Pb2V2O7 in P21/c was studied in r²SCAN, where its enthalpy of formation equals -2.19 eV atom⁻¹. Experimentally, it has a formation enthalpy of -509.9 kcal/mol (powder, 298.15 K, from the elements, solution calorimetry). PuAc3K4O8 in R-3m, rhombohedral was studied in r²SCAN, where its enthalpy of formation equals -2.75 eV atom⁻¹. EuLi2Si in Pmmn, orthorhombic was studied in r²SCAN, where its enthalpy of formation equals -0.36 eV atom⁻¹. Within r²SCAN, CuPt4La in P-6m2, hexagonal is found to have an enthalpy of formation of -0.78 eV atom⁻¹. KEuPSe4 in P21/m was studied in r2SCAN+rVV10, where its enthalpy of formation equals -1.16 eV atom⁻¹. Within r²SCAN, Ba2SnO8H8 in P2_1/c, monoclinic is found to have an enthalpy of formation of -1.69 eV atom⁻¹. Within r2SCAN+U, TaCo2Sr3O9 in C2, monoclinic is found to have an enthalpy of formation of -2.53 eV atom⁻¹. Pt3BaGeSb in Cmcm, orthorhombic was studied in r²SCAN, where its enthalpy of formation equals -0.70 eV atom⁻¹. Within r2SCAN+rVV10, Na2Mn2PaSe6 in C2/m is found to have an enthalpy of formation of -1.23 eV atom⁻¹. Within r2SCAN+rVV10, Sn2AgCaTe4 in P2/m, monoclinic is found to have an enthalpy of formation of -0.59 eV atom⁻¹. EuBi2S4 in Pnma was studied in r²SCAN, where its enthalpy of formation equals -1.00 eV atom⁻¹. NpCe2K2S6 in C2/m, monoclinic was studied in r2SCAN+rVV10, where its enthalpy of formation equals -2.04 eV atom⁻¹. Within r2SCAN+rVV10, Ag3CeCl7 in Cm, monoclinic is found to have an enthalpy of formation of -1.36 eV atom⁻¹. In2MgLa4 in R-3m, rhombohedral was studied in r²SCAN, where its enthalpy of formation equals -0.38 eV atom⁻¹. Within r²SCAN, ScPrGe in I4/mmm, tetragonal is found to have an enthalpy of formation of -0.83 eV atom⁻¹. Within r²SCAN, VLi7As4 in C2/c, monoclinic is found to have an enthalpy of formation of -0.77 eV atom⁻¹. Within r²SCAN, PuBeF5 in C2/c, monoclinic is found to have an enthalpy of formation of -3.78 eV atom⁻¹. Within r²SCAN, Y4AsPS2 in P2/m, monoclinic is found to have an enthalpy of formation of -2.10 eV atom⁻¹. Al6PdCa in P4/mmm, tetragonal was studied in r²SCAN, where its enthalpy of formation equals -0.41 eV atom⁻¹. Within r²SCAN, CuPdSc in I4mm, tetragonal is found to have an enthalpy of formation of -0.57 eV atom⁻¹. SnPaBr6 in C2/m, monoclinic was studied in r2SCAN+rVV10, where its enthalpy of formation equals -1.34 eV atom⁻¹. PuBaO4 in Pbcm, orthorhombic was studied in r2SCAN+U, where its enthalpy of formation equals -3.00 eV atom⁻¹. Within r²SCAN, Sn2VZr8 in Immm, orthorhombic is found to have an enthalpy of formation of -0.22 eV atom⁻¹. Within r2SCAN+rVV10, Fr2VS2 in Ibam is found to have an enthalpy of formation of -1.16 eV atom⁻¹. Within r²SCAN, Zn3Ir2La3 in Cmcm, orthorhombic is found to have an enthalpy of formation of -0.59 eV atom⁻¹. Within r²SCAN, Ag6AmF12 in P-1 is found to have an enthalpy of formation of -1.82 eV atom⁻¹. Within r²SCAN, Al5Au2Sr in Immm, orthorhombic is found to have an enthalpy of formation of -0.50 eV atom⁻¹. Within r²SCAN, KNaPdH4 in I-4m2 is found to have an enthalpy of formation of -0.31 eV atom⁻¹. Ti4AlSe8 in F-43m, cubic was studied in r²SCAN, where its enthalpy of formation equals -1.29 eV atom⁻¹. Pd6NbMg in P4/mmm, tetragonal was studied in r²SCAN, where its enthalpy of formation equals -0.52 eV atom⁻¹. GaTa2Sb3 in P-4m2, tetragonal was studied in r²SCAN, where its enthalpy of formation equals -0.14 eV atom⁻¹. Cu4In3Sn in Pmm2 was studied in r²SCAN, where its enthalpy of formation equals 0.03 eV atom⁻¹.